First-principles data

Formula & Symmetry & Case & Method & Result & lab value \\
\hline
SrMo$_{2}$Si$_{2}$C & No. 123 & - & GGA-PBEsol & elastic stiffness coefficient c$_{33}$ 233.2 GPa; elastic stiffness coefficient c$_{44}$ 89.05 GPa; Poisson's ratio (Voigt–Reuss–Hill average) 0.226; longitudinal sound speed in the polycrystalline material 7.034 km/s; transverse wave speed c$_{T}$ in a polycrystalline solid 4.184 km/s; θ$_{D}$ from elastic constants 545.4 K & - \\
SrAl2SnO6 & R-3 & - & r²SCAN & static dielectric constant κ 8.9 & - \\
ordered GdP$_{0.75}$Sb$_{0.25}$ & No. 65 & - & r²SCAN & ΔH$_{f}$ -1.63 eV per atom & - \\
WRu$_{2}$Ga & No. 123 & - & GGA-PBEsol & compression modulus 278 GPa & - \\
ordered Sc$_{0.5}$Al$_{0.5}$N & No. 12 & - & PBEsol on HSE06 bands with spin–orbit coupling & isotropic average of the electron mobility at T = 300 K 283.1 cm² V⁻¹ s⁻¹; electron mobility along the stress direction at 300 K 333.9 cm² V⁻¹ s⁻¹; average electron mobility perpendicular to the stress at 300 K 257.6 cm² V⁻¹ s⁻¹; Tr(μ$_{h}$)/3 at T = 300 K 193.5 cm² V⁻¹ s⁻¹; longitudinal hole mobility μ$_{h}$ (along the stress, T = 300 K) 151.3 cm² V⁻¹ s⁻¹; average hole mobility perpendicular to the stress at 300 K 214.5 cm² V⁻¹ s⁻¹ & - \\
La$_{4}$Ga$_{3}$Si$_{5}$ & No. 8 & - & r²SCAN & average La-site bond length (first coordination sphere) 3.279 angstrom & - \\
MoTi3N4 & Pmmm & - & r2SCAN+SOC & mean density of states in a window of roughly ±0.2 eV centred on E$_{F}$ 0.494 states/eV per atom & - \\
CsRbThPbS4 & P2/m & - & mBEEF & V/N 31.6 Å³ per atom & - \\
SrH2 & Fm-3m & - & PET-OMAD-S (machine-learned potential) & Poisson's ratio (Voigt–Reuss–Hill average) 0.245; longitudinal sound speed in the polycrystalline material 4.646 km/s; transverse wave speed c$_{T}$ in a polycrystalline solid 2.701 km/s; θ$_{D}$ from elastic constants 353.1 K & - \\
spinel Ni$_{2}$GeO$_{4}$ & - & - & HISS & largest atomic spin magnetic moment 1.764 μ_B & ordered moment 2.2 μB (cubic, for Ni, 4.2 K) \\
TiV$_{2}$Si$_{6}$ & No. 21 & on the lattice of TiNb2Si6 & r2SCAN+SOC & mean density of states in a window of roughly ±0.2 eV centred on E$_{F}$ 0.346 states/eV per atom & - \\
La$_{3}$Sc$_{2}$P$_{4}$As & No. 71 & - & r²SCAN & mean density of states in a window of roughly ±0.4 eV centred on E$_{F}$ 0.119 states/eV per atom; highest zone-center phonon frequency of the computed cell 318.4 cm-1; mixing energy relative to La$_{5}$P$_{4}$As and Sc$_{5}$P$_{4}$As in the Immm structure 127.1 meV atom⁻¹ & - \\